First-principles data

crystal  case  functional  remark  per-cell infrared absorption intensity for light polarized normal to the surface [km/mol]
α-cristobalite SiO2(101) with 4.9 single silanols per nm²  band of the umbrella of SiH3 bonded to O (one mode per cell) at the reacting site after the step O-H* + SiH3(NiPr2) → O-SiH3* + HNiPr2, 1.6 nm² cell  rev-vdW-DF2  not checked against measurements; the product may have lower forms  250
otherwise hydrogen-terminated Si(110) surface  band of the Si-H stretch of SiH bonded to three Si (2 modes per cell) at the reacting site before the step SiH2CH3* → SiH* + CH4(g) (at two bonded surface atoms (Si-SiH2CH3 and Si-H)), A_cell = 1.3 nm²  r2SCAN+rVV10  not checked against measurements; this method's intensities are noisy on Si and Ge, and weak ones by twofold or more  13